We ran r2SCAN on K2AlF5·H2O (Cmcm) and found that its average K vibrational frequency ω_av is 124 cm^-1, its average Al vibrational frequency ω_av is 460 cm^-1, its average O vibrational frequency ω_av is 346 cm^-1, its average H vibrational frequency ω_av is 1718 cm^-1 and its average F vibrational frequency ω_av is 298 cm^-1.

We ran r2SCAN on GeO2 (germanium(IV) oxide) (Pna2_1, no. 33) and found that its average Ge vibrational frequency ω_av is 300 cm^-1 and its average O vibrational frequency ω_av is 492 cm^-1.

We ran r²SCAN+U on Fe1 In1 Mg1 O4 (Imma, no. 74) and found that its average Mg vibrational frequency ω_av is 319 cm^-1, its average Fe vibrational frequency ω_av is 265 cm^-1, its average In vibrational frequency ω_av is 184 cm^-1 and its average O vibrational frequency ω_av is 436 cm^-1.

We ran r²SCAN+rVV10 on β-gallium monoselenide and found that its average Ga vibrational frequency ω_av is 173 cm^-1 and its average Se vibrational frequency ω_av is 155 cm^-1.

When Ag1 Cs2 F6 Na1 (Fm-3m, no. 225) is calculated with r2SCAN, the average Cs vibrational frequency ω_av is 73 cm^-1, the average Na vibrational frequency ω_av is 180 cm^-1, the average Ag vibrational frequency ω_av is 191 cm^-1 and the average F vibrational frequency ω_av is 233 cm^-1.

We ran r2SCAN on ilmenite-type zinc metasilicate (R-3, no. 148) and found that its average Zn vibrational frequency ω_av is 184 cm^-1, its average Si vibrational frequency ω_av is 508 cm^-1 and its average O vibrational frequency ω_av is 542 cm^-1.

We ran r2SCAN on As4 Hf1 Pd4 Ti1 Zr1 (Pm, no. 6) and found that its average phonon frequency is 156 cm^-1, its θ_D (from mean phonon frequency) is 299 K, its largest phonon band gap is 16 cm^-1, its zero-point energy (ZPE) is 29.0 meV per atom and its specific heat c_v at 298 K is 0.249 J/g·K.

When Y2Ir2O7 (yttrium iridate) (Fd-3m, no. 227) is calculated with r2SCAN, the average Y vibrational frequency ω_av is 171 cm^-1, the average Ir vibrational frequency ω_av is 193 cm^-1 and the average O vibrational frequency ω_av is 458 cm^-1.

When CoNi7 (Fm-3m) is calculated with r2SCAN, the average Co vibrational frequency ω_av is 214 cm^-1 and the average Ni vibrational frequency ω_av is 213 cm^-1.

When Co1 H1 O5 P1 Zn1 (P-1, no. 2) is calculated with r²SCAN+U, the average Zn vibrational frequency ω_av is 182 cm^-1, the average Co vibrational frequency ω_av is 208 cm^-1, the average H vibrational frequency ω_av is 1691 cm^-1, the average P vibrational frequency ω_av is 643 cm^-1 and the average O vibrational frequency ω_av is 499 cm^-1.

We ran r²SCAN+U on Mn2 O7 Y2 (Fd-3m, no. 227) and found that its average Y vibrational frequency ω_av is 179 cm^-1, its average Mn vibrational frequency ω_av is 330 cm^-1 and its average O vibrational frequency ω_av is 455 cm^-1.

We ran r2SCAN on AuSiP (R3m) and found that its average Au vibrational frequency ω_av is 68 cm^-1, its average Si vibrational frequency ω_av is 361 cm^-1 and its average P vibrational frequency ω_av is 346 cm^-1.